Q: What does DFT (PBEsol) give for zinc lead mercury telluride (ZnPbHg₆Te₈) (space group Pm)?
A: The ⟨dNN⟩ (Te site, 4-fold coordination) is 2.839 Å.

Q: What does r2SCAN meta-GGA give for silver cadmium gallium telluride (AgCd₂GaTe₄) (space group Pm)?
A: The ⟨dNN⟩ (Te site, 4-fold coordination) is 2.791 Å.

Q: What does HSE06 hybrid DFT give for mercury zinc telluride (Hg₃Zn₂Te₅) (space group Cm)?
A: The ⟨dNN⟩ (Te site, 4-fold coordination) is 2.771 Å.